We ran r2SCAN on Na3Rh2NpS6 (space group C2/m, #12) and found that its magnetic moment per atom is 0.00 Bohr magnetons per atom.
When ScZr2P (space group Cmcm, #63) is calculated with r2SCAN, the magnetic moment per atom is 0.00 Bohr magnetons per atom.
We ran r2SCAN on CeNiAl4 (space group Cmcm, #63) and found that its magnetic moment per atom is 0.00 Bohr magnetons per atom.
When UI2F (space group R3m) is calculated with r2SCAN+rVV10, the magnetic moment per atom is 0.75 Bohr magnetons per atom.
We ran r2SCAN on Cr2S3 (space group P21/m) and found that its magnetic moment per atom is 0.00 Bohr magnetons per atom.
We ran r2SCAN on LaY2Ni9 (space group R-3m, #166) and found that its magnetic moment per atom is 0.14 Bohr magnetons per atom.
We ran r2SCAN on Ni2Rh5Ir2 (space group P-1, #2) and found that its magnetic moment per atom is 0.30 Bohr magnetons per atom.
We ran r2SCAN on Zr2Ti3Co2 (space group C2/m, #12) and found that its magnetic moment per atom is 0.00 Bohr magnetons per atom.
When Cs2Cu3VF12 (space group Cm, #8) is calculated with r2SCAN+U, the magnetic moment per atom is 0.00 Bohr magnetons per atom.
When Cu2MnAsO6 (space group P1, #1) is calculated with r2SCAN+U, the magnetic moment per atom is 0.40 Bohr magnetons per atom.
When Ni3CrSe4 (space group P-43m, #215) is calculated with r2SCAN, the magnetic moment per atom is 0.00 Bohr magnetons per atom.
We ran r2SCAN on YSc2Au2 (space group P4/mbm, #127) and found that its magnetic moment per atom is 0.12 Bohr magnetons per atom.
When Sr5Co2F16 (space group Ccce, #68) is calculated with r2SCAN+U, the magnetic moment per atom is 0.00 Bohr magnetons per atom.
We ran r2SCAN on Pd6AgAu (space group C2/m, #12) and found that its magnetic moment per atom is 0.18 Bohr magnetons per atom.
We ran r2SCAN+rVV10 on HgIn2NpBr6 (space group R3, #146) and found that its magnetic moment per atom is 0.00 Bohr magnetons per atom.
We ran r2SCAN on CaY2BiO6 (space group R3) and found that its magnetic moment per atom is 0.00 Bohr magnetons per atom.
When Ni2Ta11Se8 (space group Pnnm, #58) is calculated with r2SCAN, the magnetic moment per atom is 0.05 Bohr magnetons per atom.
We ran r2SCAN+rVV10 on TlPuH2Br8 (space group P-1) and found that its magnetic moment per atom is 0.00 Bohr magnetons per atom.
We ran r2SCAN on Zr2FeZn (space group P4/mmm, #123) and found that its magnetic moment per atom is 0.11 Bohr magnetons per atom.
We ran r2SCAN on KLuFeS3 (space group Cm, #8) and found that its magnetic moment per atom is 0.17 Bohr magnetons per atom.
When Mg6NiCrO8 (space group P4/mmm) is calculated with r2SCAN+U, the magnetic moment per atom is 0.34 Bohr magnetons per atom.
We ran r2SCAN on Mn4PaSnS8 (space group R3m, #160) and found that its magnetic moment per atom is 0.67 Bohr magnetons per atom.
We ran r2SCAN on Cr2B3 (space group Cmcm, #63) and found that its magnetic moment per atom is 0.00 Bohr magnetons per atom.
When TiAu2 (space group I4/mmm, #139) is calculated with r2SCAN, the magnetic moment per atom is 0.00 Bohr magnetons per atom.